DFT (PBEsol) run on InAuCuSn (P3m1) finished: crystal density = 10.25 g/cm^3, ⟨dNN⟩ = 2.663 angstrom, a = 4.195 angstrom, c = 5.249 angstrom, mean bond length between the Cu site and its 8 nearest neighbours = 2.683 angstrom
DFT (PBE) run on PbPtH6 (R-3m) finished: crystal density = 8.045 g/cm^3, ⟨dNN⟩ = 1.757 angstrom, a = 6.698 angstrom, c = 6.508 angstrom, average distance from the H site to the atoms in its nearest-neighbour shell = 1.651 angstrom
DFT (r2SCAN) run on hexagonal tin (P63/mmc, #194) finished: crystal density = 5.578 g/cm^3, ⟨dNN⟩ = 2.838 angstrom, a = 4.634 angstrom, c = 15.20 angstrom, mean bond length between the Sn site and its 4 nearest neighbours = 2.842 angstrom [observed: Sn (phase not stated): density = 7.3 g/cm³ (293 K, higher of two allotrope values)]
DFT (PBEsol) run on trigonal LiNaSe2 (P3m1, #156), ordered, space group P3m1, 25% unlike pairs finished: crystal density = 3.553 g/cm^3, ⟨dNN⟩ = 2.655 angstrom, a = 4.421 angstrom, c = 20.75 angstrom
DFT (r2SCAN) run on rhombohedral Ru2CB (R-3m, #166) finished: crystal density = 9.267 g/cm^3, ⟨dNN⟩ = 2.163 angstrom, a = 3.248 angstrom, c = 13.23 angstrom, mean bond length between the Ru site and its 6 nearest neighbours = 2.176 angstrom
DFT (PBEsol) run on tetragonal TiZrBa2O6 (P4/mmm, #123) finished: crystal density = 6.195 g/cm^3, ⟨dNN⟩ = 2.171 angstrom, a = 4.100 angstrom, c = 8.129 angstrom, mean bond length between the Zr site and its 6 nearest neighbours = 2.076 angstrom
DFT (PBE) run on tetragonal tantalum digermanide (I4/mmm, #139) finished: crystal density = 10.97 g/cm^3, ⟨dNN⟩ = 2.781 angstrom, a = 3.399 angstrom, c = 8.547 angstrom, mean bond length between the Ta site and its 10 nearest neighbours = 2.800 angstrom [observed: TaGe2 (CrSi2 type, P6222): density = 11.392 g/cm³ (X-ray density)]
DFT (PBE) run on monoclinic VTaSe5 (Pm, #6) finished: crystal density = 4.508 g/cm^3, ⟨dNN⟩ = 2.351 angstrom, a = 7.187 angstrom, b lattice parameter = 4.031 angstrom, c = 7.989 angstrom, lattice parameter β (conventional cell) = 94.15 °
DFT (PBE) run on B2 ZnMn (Pm-3m, #221), (001) biaxial strain, ε = -0.8% finished: crystal density = 7.235 g/cm^3, ⟨dNN⟩ = 2.618 angstrom, shortest Zn–neighbor distance in the first coordination shell = 2.618 angstrom, longest Zn–X distance (X = first-shell neighbor) = 2.618 angstrom, out-of-plane strain normal to (001) = 1.646 %
DFT (LDA) run on IrNbS (Pmn21) finished: crystal density = 10.10 g/cm^3, ⟨dNN⟩ = 2.391 angstrom, a = 3.992 angstrom, b lattice parameter = 5.125 angstrom, c = 5.096 angstrom, mean bond length between the Nb site and its 4 nearest neighbours = 2.515 angstrom
DFT (PBE) run on orthorhombic SnPb2Te4 (Ama2, #40) finished: crystal density = 6.629 g/cm^3, ⟨dNN⟩ = 2.929 angstrom, a = 11.27 angstrom, b lattice parameter = 11.43 angstrom, c = 8.119 angstrom, average distance from the Te site to the atoms in its nearest-neighbour shell = 2.807 angstrom
DFT (PBEsol) run on trigonal tin dioxide (P3121, #152) finished: crystal density = 5.070 g/cm^3, ⟨dNN⟩ = 1.957 angstrom, a = 5.228 angstrom, c = 6.257 angstrom, mean bond length between the Sn site and its 4 nearest neighbours = 1.963 angstrom [observed: SnO2 (rutile, P42/mnm): density = 6.994 g/cm³]